First-principles data

| Compound | Symmetry | Theory | Electron density of states mass [m_e] | Effective density of conduction states at 300 K [per cm³] | Distance to the next conduction band of its spin [eV] | Distance to the conduction bottom of the other spin [eV] | Hole density of states mass [m_e] | Effective density of valence states at 300 K [per cm³] |
|---|---|---|---|---|---|---|---|---|
| Mg₃FeAl₈Si₁₀O₃₆ | C2 | r2SCAN+U | 7.8 | 5.4e+20 | 0.14 | 0.28 | 13 | 1.2e+21 |